Simulation summary

formula & case & theory & remark & site-projected moment of In (Hirshfeld scheme) [Bohr magnetons] & total magnetization [Bohr magnetons] \\
\hline
one In atom on free-standing pristine monolayer 1T-HfS2 & where it lands & r2SCAN+rVV10 & the spin state depends on the k-mesh & 0.00 & 1 \\